{"formula": "NbF₄(NH₃) + F⁺ + 2e⁻ channel in the electron ionization of gas-phase NbF₅(NH₃)", "xc": "B2GP-PLYP-D3(BJ)//ωB97X-D3(BJ)", "remark": "not checked against measurements", "thermodynamic threshold energy at 0 K [eV]": 22.84}
{"formula": "W on Ga's site with added H near the interface of amorphous SiO2 on amorphous InGaZnO4 (model 2)", "case": "6.8 Å into the amorphous InGaZnO4 from interface 1", "xc": "HSE06", "remark": "one site in one model; shallow levels aren't counted; includes a wider rearrangement of the stack", "stable charge state q for any E_F in the a-InGaZnO₄ gap [e]": 4}
{"formula": "the reaction CHCHCCHCHC* → CHCCHCHC* + CH* on Ni(111)", "xc": "harmonic transition-state theory on rev-vdW-DF2", "remark": "this method missed its lab check on barriers; the barrier may be too low, as DFT didn't follow the whole path", "log10 of the forward rate constant in s⁻¹ at 200 °C": 5.2, "log10 of the forward rate constant in s⁻¹ at 300 °C": 6.7, "log10 of the forward rate constant in s⁻¹ at 400 °C": 7.7, "log10 k_b (s⁻¹ per site, unit coverages) at 300 °C": 4.1}
{"formula": "third intermediate in the aqueous cleavage of the Ge-O bond of GeCl3-OGeH3 (a cluster model of GeO2) by acid hydrolysis with H3O⁺", "case": "3 further explicit waters, etchant at 1 mol/L, associative path; at this point: adduct", "xc": "B3LYP-D4/C-PCM", "Ge–O(leaving group) distance [angstrom]": 1.994}
{"formula": "Si2H6 adsorbed on bare NiSi(010), in the setting Pnma, whose b is the shortest axis", "case": "coverage 0.89 per nm², reacted: split into Si2H4 (on Ni) and 2 × H (on Si), 2 Si-H bonds opened", "xc": "vdW-DF2", "remark": "not checked against measurements; the thin slab distorts; the surface is metastable, as it has a lower form; other products may be lower", "reactive adsorption energy from the gas (negative if exothermic) [eV]": -0.96}
{"formula": "gaseous BH2(NCO)", "case": "name: (isocyanato)borane", "xc": "ωB97X-D3(BJ)", "B–H distance (center to ligand) [angstrom]": 1.193, "distance between the boron and nitrogen atoms [angstrom]": 1.417, "θ_H-B-H [deg]": 122, "smallest ∠(H–B–N) [deg]": 118, "maximum H-B-N angle [deg]": 119}
{"formula": "hcp Zn", "sg": "P6₃/mmc, hexagonal", "case": "orientation-averaged, single crystal, diffuse surface scattering (p = 0)", "xc": "RPBE + a Boltzmann size-effect model", "ρ_film (5 nm, 295 K) [μΩ cm]": 17.3, "ρ_film (10 nm, 295 K) [μΩ cm]": 12.8, "ρ_film (20 nm, 295 K) [μΩ cm]": 10.4, "ρ_film (50 nm, 295 K) [μΩ cm]": 8.98}
{"formula": "gaseous TiI", "case": "name: titanium monoiodide", "xc": "ωB97M-V//ωB97X-D3(BJ)", "change in cation energy upon geometry optimization from the neutral structure [eV]": -0.06, "ΔE_relax (anion, neutral geometry → anion geometry) [eV]": -0.11}